[r2SCAN meta-GGA] V6FeCo (Pm-3): stiffness matrix element C11 = 407 GPa, stiffness matrix element C12 = 104 GPa, stiffness matrix element C44 = 88.3 GPa
[r2SCAN+rVV10] BiGe4Te5 (#71): stiffness matrix element C44 = 0.8 GPa, stiffness matrix element C55 = 40.2 GPa, stiffness matrix element C66 = 14.0 GPa
[r2SCAN meta-GGA] NbLa4N5 (#79): stiffness matrix element C11 = 239 GPa, stiffness matrix element C12 = 85.4 GPa, stiffness matrix element C13 = 73.4 GPa, stiffness matrix element C33 = 169 GPa, stiffness matrix element C44 = 62.5 GPa, stiffness matrix element C66 = 86.4 GPa
[r2SCAN meta-GGA] BiSn2Ba8 (#12): stiffness matrix element C46 = -0.6 GPa
[r2SCAN+rVV10] ordered SiSe0.5S1.5 (#8): stiffness matrix element C11 = 19.9 GPa, stiffness matrix element C12 = 2.4 GPa, stiffness matrix element C13 = 5.1 GPa, stiffness matrix element C22 = 126 GPa, stiffness matrix element C23 = 1.4 GPa, stiffness matrix element C33 = 20.5 GPa
[r2SCAN meta-GGA] ZrSc2Se (#63): stiffness matrix element C11 = 171 GPa, stiffness matrix element C12 = 46.9 GPa, stiffness matrix element C13 = 68.1 GPa, stiffness matrix element C22 = 154 GPa, stiffness matrix element C23 = 51.0 GPa, stiffness matrix element C33 = 140 GPa
[r2SCAN+rVV10] PuTl2O2Cl4 (#12): stiffness matrix element C46 = 1.4 GPa
[r2SCAN+U] Ca2Fe2Si5O15H (#2): stiffness matrix element C11 = 177 GPa, stiffness matrix element C12 = 59.2 GPa, stiffness matrix element C13 = 51.8 GPa, stiffness matrix element C22 = 166 GPa, stiffness matrix element C23 = 70.5 GPa, stiffness matrix element C33 = 233 GPa
[r2SCAN meta-GGA] PtIrYGe2 (#129): stiffness matrix element C11 = 223 GPa, stiffness matrix element C12 = 127 GPa, stiffness matrix element C13 = 137 GPa, stiffness matrix element C33 = 197 GPa, stiffness matrix element C44 = 56.2 GPa, stiffness matrix element C66 = 75.9 GPa
[r2SCAN meta-GGA] Sn6NiCo (#12): stiffness matrix element C11 = 147 GPa, stiffness matrix element C12 = 43.9 GPa, stiffness matrix element C13 = 48.8 GPa, stiffness matrix element C22 = 129 GPa, stiffness matrix element C23 = 62.2 GPa, stiffness matrix element C33 = 127 GPa
[r2SCAN meta-GGA] BeZnSe2 (#31): stiffness matrix element C44 = 34.7 GPa, stiffness matrix element C55 = 31.7 GPa, stiffness matrix element C66 = 40.3 GPa
[r2SCAN meta-GGA] VNbSi (#62): stiffness matrix element C11 = 364 GPa, stiffness matrix element C12 = 177 GPa, stiffness matrix element C13 = 102 GPa, stiffness matrix element C22 = 293 GPa, stiffness matrix element C23 = 126 GPa, stiffness matrix element C33 = 403 GPa
[r2SCAN meta-GGA] InAuBa3 (#69): stiffness matrix element C11 = 52.3 GPa, stiffness matrix element C12 = 13.2 GPa, stiffness matrix element C13 = 14.1 GPa, stiffness matrix element C22 = 40.4 GPa, stiffness matrix element C23 = 22.7 GPa, stiffness matrix element C33 = 34.4 GPa
[r2SCAN meta-GGA] Bi4FeS7 (C2/m): stiffness matrix element C46 = -0.1 GPa
[r2SCAN meta-GGA] Cu3Pt2 (#12): stiffness matrix element C11 = 275 GPa, stiffness matrix element C12 = 187 GPa, stiffness matrix element C13 = 144 GPa, stiffness matrix element C22 = 247 GPa, stiffness matrix element C23 = 178 GPa, stiffness matrix element C33 = 289 GPa
[r2SCAN+rVV10] SrGeS3 (#12): stiffness matrix element C44 = 26.8 GPa, stiffness matrix element C55 = 30.3 GPa, stiffness matrix element C66 = 16.2 GPa, stiffness matrix element C15 = 8.5 GPa, stiffness matrix element C25 = 1.3 GPa, stiffness matrix element C35 = 11.3 GPa
[r2SCAN+rVV10] TeSe3O (P1): stiffness matrix element C11 = 20.3 GPa, stiffness matrix element C12 = 5.7 GPa, stiffness matrix element C13 = 6.1 GPa, stiffness matrix element C22 = 20.9 GPa, stiffness matrix element C23 = 13.5 GPa, stiffness matrix element C33 = 16.5 GPa
[r2SCAN meta-GGA] Ga3Zn3Pd2Ir (#189): stiffness matrix element C11 = 214 GPa, stiffness matrix element C12 = 145 GPa, stiffness matrix element C13 = 106 GPa, stiffness matrix element C33 = 140 GPa, stiffness matrix element C44 = 50.6 GPa
[r2SCAN+U] Ta2VO6 (P42/mnm): stiffness matrix element C11 = 269 GPa, stiffness matrix element C12 = 188 GPa, stiffness matrix element C13 = 141 GPa, stiffness matrix element C33 = 387 GPa, stiffness matrix element C44 = 82.0 GPa, stiffness matrix element C66 = 216 GPa
[r2SCAN meta-GGA] MnMg2CaS4 (#139): stiffness matrix element C11 = 140 GPa, stiffness matrix element C12 = 32.9 GPa, stiffness matrix element C13 = 42.6 GPa, stiffness matrix element C33 = 153 GPa, stiffness matrix element C44 = 47.4 GPa, stiffness matrix element C66 = 43.5 GPa
[r2SCAN meta-GGA] Y6SbAs2S3 (#12): stiffness matrix element C46 = -11.0 GPa
[r2SCAN meta-GGA] InAu4Pd4 (#139): stiffness matrix element C11 = 251 GPa, stiffness matrix element C12 = 105 GPa, stiffness matrix element C13 = 132 GPa, stiffness matrix element C33 = 192 GPa, stiffness matrix element C44 = 47.1 GPa, stiffness matrix element C66 = 20.6 GPa
[r2SCAN meta-GGA] Hf7Sr2O16 (#148): stiffness matrix element C15 = 16.3 GPa
[r2SCAN+rVV10] C9H10EuNO12 (#2): stiffness matrix element C11 = 82.5 GPa, stiffness matrix element C12 = 13.6 GPa, stiffness matrix element C13 = 19.6 GPa, stiffness matrix element C22 = 35.8 GPa, stiffness matrix element C23 = 26.5 GPa, stiffness matrix element C33 = 48.1 GPa